First-principles data

Au₂Pd (#12)
functional: HSE06
theoretical band gap E_g: 0.0 eV